Stillinger-Weber (force field) gives ordered Hg0.5Zn0.5Te (No. 186) a volume of 30.9 Å³/atom.
r2SCAN+rVV10 predicts that Pd2Se3 (No. 166) has a volume of 19.0 Å³/atom.